First-principles data

r²SCAN ΔSCF run on monoclinic zirconium(IV) oxide (space group P2_1/c, #14), (Ga_Zr + La_Zr) complex, charge -2, atom: O with 1 Ga at 1.89 Å, 1 Zr at 2.06 Å and 1 La at 2.30 Å, 1.9 Å from the defect (remark: such values missed their lab check) finished: O 1s BE shift referenced to the same crystallographic site in the pristine host = -0.78 eV, O 1s core-level shift with respect to the site-averaged pristine bulk value = -1.00 eV, initial-state term of ΔEB(O 1s) (defective minus perfect crystal, same site) = -0.81 eV, final-state term of the O 1s CLS (referenced to the equivalent site in the defect-free bulk) = 0.03 eV
HSE06 ΔSCF on r²SCAN geometries run on hexagonal lanthanum sesquioxide (space group P-3m1, #164), (Hf_La + V_La) complex, charge -2, on the O site with 4 La at 2.37 to 2.45 Å, atom: O with 1 Hf at 2.09 Å and 3 La at 2.48 to 2.72 Å, 2.1 Å from the defect (remark: such values missed their lab check) finished: O 1s BE shift referenced to the same crystallographic site in the pristine host = 0.13 eV, O 1s core-level shift with respect to the site-averaged pristine bulk value = -0.13 eV
HSE06 ΔSCF on r²SCAN geometries run on amorphous In-Ga-Zn oxide (In:Ga:Zn = 3:2:1), O atom (neighbours In at 2.03 Å (which has 4 O), Ga at 2.12 Å (4 O), In at 2.15 Å (6 O), In at 2.28 Å (5 O); 2.33 Å from the defect) at an O vacancy holding one H (charge +1; as H on metal; the missing O was bonded to 1 In, 1 Ga and 1 Zn; nearest metals Ga at 1.8 Å, Zn at 1.9 Å, In at 2.3 Å, Ga at 3.2 Å and Ga at 3.5 Å) (remark: not checked against measurements; a learned potential made the glass; without the cell's charged background, about 0.2 eV higher per unit of positive charge) finished: O 1s chemical shift in binding energy, referenced to the average of all O sites in the defect-free film = 0.63 eV
r²SCAN ΔSCF run on a-InGaZnO (In:Ga:Zn = 2:3:1), O atom (of a hydroxyl; neighbours Zn at 1.97 Å (which has 4 O), In at 2.14 Å (5 O), In at 2.55 Å (6 O); H at 0.974 Å; 0.97 Å from the defect) at interstitial H (charge +1; as a hydroxyl; nearest metals Zn at 2.3 Å, Ga at 2.6 Å, In at 2.6 Å, In at 2.7 Å and Ga at 2.9 Å) (remark: a learned potential made the glass; without the cell's charged background, about 0.2 eV higher per unit of positive charge) finished: O 1s chemical shift in binding energy, referenced to the average of all O sites in the defect-free film = 1.50 eV